DFT results

Re on Zr's site in free-standing monolayer 1T-ZrS2 by hybrid DFT (HSE06) (remark: a hybrid suits the metal reservoir poorly; not checked against measurements) => formation energy when neutral (from hcp Re and hcp Zr) 4.69 eV
SiO2 on Si(001) (model 3), Si atom (bonded to 2 O at 1.65 to 1.66 Å and 2 Si at 2.31 to 2.35 Å; 0.7 Å from the defect's centre; 0.9 Å into the Si from the interface) at a regular Si-Si bond with added F (charge -1; 0.4 Å into the Si from the interface) in a stack by r²SCAN ΔSCF on HSE06 geometries (remark: atoms' shifts narrowly missed their lab check; one small model of the interface; the passivant doesn't stay bonded at the defect; the named bond stays whole, and another breaks; the frozen core made Si's shifts 12% too large in test molecules) => ΔE$_{B}$(Si 2p) relative to the same atom in the defect-free system -0.34 eV
beta-trisilicon tetranitride, Ti substituting for Si, charge -2, spin 1, about Cs symmetry, nucleus: Si with 4 N at 1.67 to 1.76 Å, 3.32 Å from the atom with the most spin, mean of 2 alike by r²SCAN on HSE06 geometries => local spin population from Voronoi analysis 0.007 electrons
m-hafnium(IV) oxide, Se substituting for O, on the O site with 4 Hf neighbours at a mean 2.20 Å, net spin 0 μB at charge +6 and 1 μB at charge +5, in a metastable form at charge +6 by DD-r²SCAN (remark: it has rearranged away from the named sites; one charge is never the lowest (negative U); an unsure charge correction) => (+5/+6) level relative to the valence band maximum 0.92 eV, (+5/+6) level's depth below the conduction band minimum 5.66 eV